First-principles data

We ran HSE06 on r2SCAN geometries on an O atom (of a hydroxyl; neighbours Ga at 1.89 Å (which has 4 O), Zn at 2.14 Å (4 O), Zn at 2.43 Å (4 O); H at 0.980 Å; 0.98 Å from the defect) at interstitial H (charge -1; as a hydroxyl; nearest metals Ga at 2.3 Å, Ga at 2.4 Å, Ga at 2.7 Å, Zn at 2.7 Å and Zn at 2.7 Å) in amorphous form of InGaZnO4 (remark: such values missed their lab check; a learned potential made the glass; the structure isn't a minimum in HSE06; it may ionize in a larger cell; metals trap two of the electrons, and in HSE06 such forms are almost never as stable as charge +1; includes a lasting rearrangement of the glass) and found that its oxygen-17 quadrupolar coupling C_Q is -5.53 MHz and its EFG asymmetry parameter η is 0.70.